Formula; Space group; System; Theory; Result
wurtzite-stannite Ag2ZnSiS4; -; n-type carriers; HSE06 + spin-orbit coupling; "peak thermoelectric power factor per relaxation time at 300 K 2.0 ×10¹⁰ W/(m K² s); peak thermoelectric power factor per relaxation time at 600 K 5.3 ×10¹⁰ W/(m K² s); peak thermoelectric power factor per relaxation time at 900 K 9.6 ×10¹⁰ W/(m K² s)"
CuInSiTe4; I-4; electrons; HSE06 + spin-orbit coupling; max. power factor/τ (Seebeck magnitude ≥ 100 μV/K, T = 300 K) 12 ×10¹⁰ W/(m K² s)